Computed values

At the PET-OMat-S (machine-learned potential) level, Ir8Ni (I4/mmm, tetragonal) (uniaxial [100] strain of +0.75%) shows a V/N of 14.2 Å³/atom. At the DFT (PBEsol) level, KLiCdS2 (C2/m) shows a computed E_gap of 1.97 eV. At the r2SCAN meta-GGA level, Hf3TiO8 (R-3m) shows a harmonic mean of the directional hole effective masses of 0.736 m₀. According to DFT (PBEsol), AlNbC2 (P4/mmm, tetragonal) has a DOS near E_F (about ±0.2 eV) of 0.240 states/eV per atom and an average v_F of 4.802 10⁵ m/s. At the HSE06 hybrid DFT level, CaCu2GeS4 (I-42m) shows a computed E_g^dir of 2.627 eV and a median of the energy distribution of optical transitions of 6.950 eV. According to WC, Mn4ZrFe5 (P4/mmm) (at 6 GPa) has a net magnetization of 1.37 μ_B/atom. According to r²SCAN+rVV10, Si3N (Cmmm, orthorhombic) has a V/N of 32.8 Å³/atom. According to DFT-LDA, MoCo5 (Cmmm, orthorhombic) has a net magnetization of 0.67 μ_B/atom.